Calculated properties

Calculations on thermal ALD of Ru on Ru(0001) from Ru(EtCp)(dmpd), then O2, then H2 (doses: 10 Pa for 2 s then 100 Pa for 10 s then 100 Pa for 10 s, with 5 s purges, dmpd: 2,4-dimethylpentadienyl) with a mean-field microkinetic model on optB88-vdW//rev-vdW-DF2 (worse than guessing on published processes) (remark: this model missed its lab check; the model has no sink for the precursor's carbon, so any that stays limits growth; no growth of Ru, with solid RuO2 favoured; that may be false, as this functional puts deposition too far uphill) yield a net Ru growth per cycle at 100 °C of 0.00 atoms/nm².